{"formula": "SrLaCo", "sg": "#63", "case": "(1 0 0) surface plane, 3.9 Å slab", "xc": "r2SCAN", "remark": "doubtful: a label or description may not fit the structure that was computed", "work function [eV]": 2.71}
{"formula": "RuIr₅", "sg": "#123", "case": "(1 1 0) surface plane, 3.8 Å slab", "xc": "HSE06", "work function [eV]": 5.77}
{"formula": "Sr₂CaAu₂", "sg": "#127", "case": "(1 0 0) surface plane, 12.1 Å slab", "xc": "PBEsol", "work function [eV]": 2.72}
{"formula": "ZrTaSi", "case": "(001) film, with a thickness of about 7 Å, orientation given in the ordered crystal's own axes", "xc": "LDA", "work function [eV]": 3.51}
{"formula": "Ti₃Ag", "sg": "#129", "case": "(1 0 0) surface plane, 8.6 Å slab", "xc": "HSE06", "work function [eV]": 3.41}
{"formula": "Rh3Sn", "sg": "I4/mmm", "case": "(100) surface, 4.0 Å film", "xc": "WC", "work function [eV]": 4.61}
{"formula": "YAu₃Ga₂", "sg": "#12", "case": "(1 1 0) surface plane, 8.5 Å slab", "xc": "LDA", "work function [eV]": 4.23}
{"formula": "MgLaZnIn", "sg": "#216", "case": "(1 1 0) surface plane, 7.7 Å slab", "xc": "PBEsol", "work function [eV]": 3.73}
{"formula": "Ti₃WNi₂", "sg": "#123", "case": "(1 1 0) surface plane, 8.7 Å slab", "xc": "SOGGA", "work function [eV]": 4.34}
{"formula": "Pt₆Ni₅P", "sg": "#71", "case": "(0 0 1) surface plane, 11.5 Å slab", "xc": "BEEF-vdW", "work function [eV]": 5.45}
{"formula": "Ba2AgO4", "sg": "I4/mmm", "case": "(001) surface, 6.4 Å film", "xc": "r2SCAN+rVV10", "work function [eV]": 3.62}
{"formula": "Sc₂NiAs", "case": "(010) film, with a thickness of about 9 Å, orientation given in the ordered crystal's own axes", "xc": "r2SCAN", "remark": "doubtful: the cells may be in different spin or electronic states, so their differences needn't come from the stated change", "work function [eV]": 3.89}
{"formula": "Ti₅Mo₃", "sg": "#123", "case": "(1 1 0) surface plane, 6.7 Å slab", "xc": "LDA", "work function [eV]": 4.94}
{"formula": "TaPt₅", "case": "(110) film, thickness ≈ 14 Å, indexed as {311} in the underlying cubic cell", "xc": "PBEsol", "work function [eV]": 5.43}
{"formula": "Hf₂Nb₂CN₂", "sg": "#44", "case": "(0 1 0) surface plane, 11.2 Å slab", "xc": "r2SCAN+SOC", "work function [eV]": 3.23}
{"formula": "Ta2AuAl", "sg": "P4mm", "case": "(110) surface, 4.0 Å film", "xc": "HSEsol", "remark": "doubtful", "work function [eV]": 4.69}
{"formula": "La2CoAg", "sg": "P21/m", "case": "(010) surface, 6.7 Å film", "xc": "HSE06", "work function [eV]": 2.64}
{"formula": "Ti6Ni7", "sg": "R-3m", "case": "(10-11) surface, 4.0 Å film", "xc": "r2SCAN+rVV10", "work function [eV]": 4.13}
{"formula": "TiAgAl2", "sg": "I-4m2", "case": "(100) surface, 5.8 Å film", "xc": "r2SCAN+SOC", "work function [eV]": 4.09}
{"formula": "Ag₃Al", "sg": "#187", "case": "(112̄0) surface plane, 8.7 Å slab", "xc": "AM05", "remark": "doubtful", "work function [eV]": 4.04}
{"formula": "InGe₆Te₈", "sg": "#148", "case": "sheet, 2-layer", "xc": "HSE12s", "work function [eV]": 5.23}
{"formula": "Hf₃Cu₄Si₂", "sg": "#189", "case": "(101̄0) surface plane, 5.4 Å slab", "xc": "r2SCAN+SOC", "work function [eV]": 3.56}
{"formula": "CaRuCoSi₂", "sg": "#119", "case": "(1 0 0) surface plane, 12.0 Å slab", "xc": "WC", "work function [eV]": 3.90}
{"formula": "FrAgF₅", "sg": "#12", "case": "(1 0 0) surface plane, 8.9 Å slab", "xc": "HISS", "work function [eV]": 9.60}